DFT results

We ran PBEsol ΔSCF on r2SCAN+rVV10 geometries on a surface Hf atom (bonded to 6 O, and to O of the adsorbate; 1.6 Å below the adsorbate-free surface's top heavy atom; one of 2 alike) beside the adsorbed product of the step O-H* + Si(nPr)(OMe)3 → O-Si(nPr)(OMe)2* + MeOH on hydroxylated (-111) surface of monoclinic HfO₂ with 2.3 terminal and 2.3 bridging OH groups per nm² (areal coverage of 0.76 per square nanometer) (remark: its lab check passed, but had no case like this; its calibration, in a metal, may not carry over; the product may have lower forms; less sure for a transition metal in a compound) and found that its core-level Hf 4f7/2 binding energy (from the vacuum level of the adsorbate-free surface, calibrated to one measured line) is 21.10 eV.